Calculated properties

* Th₆Sb₃AsP₂ [C2/m, no. 12]: r2SCAN+rVV10 calculated E_gap 0.00 eV
* CaGa₂Se₄ [Fddd, no. 70]: DFT-r2SCAN me* 0.61 m0